First-principles data

DFT-HSE06 run on CuGeLu₃S₇ [P6₃], P = 2.5 GPa finished: change in cell volume = -3.810 %
DFT-r2SCAN run on In3Ga4P3Sb4 [R3m], at 4 GPa finished: change in cell volume = -6.053 %